First-principles data

rev-vdW-DF2 gives Al(acac)I adsorbed on Al/Ni-terminated NiAl(110) (acac: acetylacetonate) (remark: some starts fell apart, so it may be short-lived) an Al–I bond length in the adsorbate of 2.63 Å.
rev-vdW-DF2 predicts that Al(CH3CH(CH2)CH3)2I adsorbed on Al-terminated γ-TiAl(110) (remark: some starts fell apart, so it may be short-lived) has an Al–I bond length in the adsorbate of 2.89 Å.